DFT results

formula; space group; case; theory; remark; result
SnGeSi2O8; Pm; -; LDA; -; cell volume per atom 9.0 Å3/atom
NbTaTiN3; Imm2, orthorhombic; +1.2% biaxial strain in the (010) plane; GGA-PBE; -; electronic density of states near the Fermi level (within about 0.2 eV) 0.379 states/eV per atom
SnPI; Cm, monoclinic; -; GGA-PBEsol; -; "orientationally averaged effective hole mass (harmonic average) 0.604 m_e; Hill-averaged shear modulus GH 11.84 GPa; E_Hill 30.51 GPa"
In2BP3; P3m1, trigonal; -; GGA-PBEsol; -; ΔHf 0.11 eV atom⁻¹
NbLiP2; R-3m, rhombohedral; -; PET-MAD-S 1.6 (machine-learned potential); -; B0 66 GPa
Ag6TeSe5; P3m1, trigonal; -; MACE-MPA-0 (machine-learned potential); -; cell volume per atom 27.0 Å3/atom
HgPbSSe; P4/mmm, tetragonal; -; PET-OMat-S (machine-learned potential); -; "Hill-averaged shear modulus GH 20.66 GPa; E_Hill 54.48 GPa; elastic stiffness c11 84.04 GPa; elastic stiffness c12 47.54 GPa; elastic stiffness c13 28.68 GPa; elastic stiffness c33 76.06 GPa"
Sn3Ta3C4Ge2; P3m1; -; rev-vdW-DF2; -; electronic density of states near the Fermi level (within about 0.4 eV) 0.481 states/eV per atom
Pb2TiZrO6; P4/mmm; -; mBJ; doubtful; me* 1.01 m_e
K2GeF6; P-3m1; +0.5% uniaxial strain along [0001]; GGA-PBEsol; -; theoretical direct band gap 6.045 eV
fcc Ca; Fm-3m; -; GGA-PBE; -; electronic density of states near the Fermi level (within about 0.2 eV) 1.265 states/eV per atom
AlGa2As3; Imm2, orthorhombic; -2% biaxial strain in the (001) plane; GGA-PBEsol; -; "orientationally averaged effective hole mass (harmonic average) 0.135 m_e; E_strained − E_unstrained 6.877 meV/atom; mean in-plane stress σ∥ (positive = tensile) -2.408 GPa"